First-principles data

PBE+U gives Mn3O4 [I41/amd] an a-axis length of 5.850 Å and a c of 9.697 Å. In the lab, it shows a = 5.76, c = 9.46 Å (hausmannite).
MS2 gives Ce1 Ru2 Si2 [I4/mmm] an a-axis length of 4.174 Å and a c of 9.627 Å. In the lab, it shows a = 4.192, c = 9.78 Å (ThCr2Si2 type).